Calculated properties

Q: What does HSE06+D3(BJ) give for Sn3S5Se in P31m, no. 157 (+1.5% biaxial strain in the (0001) plane, other dimensions held)?
A: The theoretical direct band gap is 2.239 eV, the total energy per atom referenced to zero strain is 5.362 meV atom⁻¹ and the mean in-plane stress σ∥ (positive = tensile) is 2.493 GPa.

Task: estimate the hybrid DFT (HSE06) result for AlTl2LiF6 in Fm-3m, no. 225 (remark: without LO-TO splitting).
Answer: highest Γ-point phonon frequency 524 cm-1